{"compound": "VTi2HfO8", "space_group": "Immm, No. 71", "system": "(001) surface plane, d_slab = 9.9 Å", "method": "r2SCAN", "maximum local spin moment [μB]": 0.835}